DFT results

Within r2SCAN meta-GGA, La2Ni8RhAl (space group Cmmm) is found to have a field gradient Vzz (Al) of 2.74 ×10²¹ V/m², a field gradient's asymmetry (Al) of 0.79, a quadrupole coupling size (Al) of 9.70 MHz and a highest NQR line (Al) of 2.65 MHz. Within r2SCAN meta-GGA, Nd3Co13B2 (space group P6/mmm) is found to have an interband ε2 (3 eV) of 14 and an interband ε2 (5 eV) of 6.8. Within r2SCAN meta-GGA, Zr2FeH5 (space group P4/ncc) is found to have a states at the Fermi level of 0.20 per eV per atom. Within r²SCAN+rVV10, La4P3Cl (space group Cmmm) is found to have a states at the Fermi level of 0.37 per eV per atom. Within r2SCAN meta-GGA, Ag3Zn2In2 (space group P-1) is found to have a permittivity at 633 nm (ε1) of -24 and a permittivity at 633 nm (ε2) of 24. Within r2SCAN meta-GGA, Ba4Sr5Ir (space group I4/mmm) is found to have an energy of formation of -0.1 eV/atom. Within r²SCAN+U, AgCo(SeO4)2 (space group C2/m) is found to have an electron density of states mass of 2.8 m_e, an effective density of conduction states at 300 K of 1.2e+20 per cm³, a distance to the next conduction band of its spin of 2.94 eV, a hole mass of 4.2 m_e, a hole density of states mass of 5.0 m_e and an effective density of valence states at 300 K of 2.8e+20 per cm³. Within r2SCAN meta-GGA, Pd6ZnSb2 (space group P-62m) is found to have a field gradient Vzz (Zn) of 0.17 ×10²¹ V/m², a field gradient's asymmetry (Zn) of 0.00, a quadrupole coupling size (Zn) of 0.500 MHz, a highest NQR line (Zn) of 0.150 MHz, a field gradient Vzz (Sb) of 14.8 ×10²¹ V/m² and a field gradient's asymmetry (Sb) of 0.00.